Simulation summary

| crystal | space group | system | theory | remark | result |
|---|---|---|---|---|---|
| wurtzite ZnO alloyed with Mg at 33.3% of the cation sites | - | (0001) film, ε_xx = ε_yy = +1%, single SQS cell (Zn32Mg16O48) | DFT-r2SCAN | the same calculation in r2SCAN+rVV10 missed its lab check | optical permittivity perpendicular to c 3.65; optical permittivity along c 3.70 |
| monoclinic HfO2(001)/amorphous SiO2 stack | - | O atom (bonded to 1 H at 0.96 Å and 2 Hf at 2.10 to 2.15 Å; bonded to the added H; 0.5 Å into the monoclinic HfO2 from the interface) at interstitial H (charge +1; 0.4 Å into the amorphous SiO2 from the interface) in a stack | r²SCAN ΔSCF on HSE06 geometries | atoms' shifts narrowly missed their lab check; one small model of the interface | core-level O 1s binding-energy shift (relative to the same atom without the defect) 2.72 eV |
| α-cristobalite SiO2(101) (4.9 single silanols per nm²) with adsorbed CF2 | - | 0.61 intact molecules per nm² | ωB97M-V//r²SCAN+rVV10 | the same calculation in r2SCAN+rVV10 missed its lab check; at best metastable, as a reacted form is lower in r2SCAN+rVV10 | adsorption energy (negative if bound) -0.35 eV |
| gaseous RhF | - | name: rhodium monofluoride | ωB97M-V//ωB97X-D3(BJ) | the singlet is spin-contaminated, so the true gap may differ much | electronic energy of the singlet relative to the triplet 0.19 eV |
| 4H-SiC | P63mc | Zn on C's site, 4H polytype, hexagonal (h) C site, neutral, 2 unpaired electrons, averaged over directions | HSE06 (partly with r²SCAN force constants) + T-matrix and Boltzmann transport | the same calculation in r2SCAN missed its lab check; leaves out scattering by the defect's spin or reorientation; may not be converged in the phonon mesh; from a small supercell, whose images affect the defect strongly | lattice thermal conductivity at 300 K (1e17 defects/cm³) 465 W/(m K); lattice thermal conductivity at 300 K (1e18 defects/cm³) 424 W/(m K); lattice thermal conductivity at 300 K (1e19 defects/cm³) 297 W/(m K); lattice thermal conductivity at 300 K (1e20 defects/cm³) 138 W/(m K) |
| amorphous InGaZnO4 with a low mass density of 5.53 g cm⁻³ | - | O atom (bonded to 3 In and 1 Zn; 3.12 Å from the defect) at interstitial H (charge -1; as a hydroxyl; nearest metals In at 2.5 Å, Ga at 2.6 Å, In at 2.8 Å, In at 2.8 Å and Zn at 2.9 Å) | LAK on r²SCAN geometries | such values missed their lab check; a learned potential made the glass; it may ionize in a larger cell; metals trap two of the electrons, and in HSE06 such forms are almost never as stable as charge +1 | quadrupole coupling C_Q of ¹⁷O 2.46 MHz |
| one Ti adatom on free-standing monolayer 1H-MoS2 with two S vacancies, one per face at the closest possible separation, under 6% biaxial tensile strain | - | - | rev-vdW-DF2 on r²SCAN+rVV10 geometries | the same calculation in r2SCAN+rVV10 missed its lab check | binding energy (at its deepest site, against the free atom, positive if bound) 5.70 eV; energy relative to an adatom on the pristine sheet (at its deepest site) -2.39 eV |
| hydrogenated amorphous carbon (a-C:H) with 36% H (modelled as C96H54) | - | one H2 molecule, at one cell's bottleneck, in a ring of 26 C atoms, centred 1.43 Å from the nearest atom of the undisturbed glass, closest contact H to H 1.68 Å | r²SCAN on r²SCAN+rVV10 geometries | the same calculation in r2SCAN+rVV10 missed its lab check on average over such films; the glass is a bond-switching model | barrier to permeation (highest point of the easiest path through the glass, relative to the free gas) 0.87 eV; barrier to diffusion (highest point of the easiest path through the glass, relative to the lowest site) 0.90 eV |